According to PBEsol, ordered Sc0.5Ga0.5N (space group C2/m) has a highest phonon frequency at q = 0 for the cell used in the calculation of 638.9 cm⁻¹.